## m-HfO2, Ta(Hf)-Zr(Hf) associate, charge -1, spin 1, about C1 symmetry
r2SCAN on HSE06 geometries results
combined contribution of all hafnium atoms to the net spin magnetisation: 0.21 electrons
combined contribution of all oxygen atoms to the net spin magnetisation: 0.55 electrons
combined contribution of all tantalum atoms to the net spin magnetisation: 1.17 electrons
combined contribution of all zirconium atoms to the net spin magnetisation: 0.07 electrons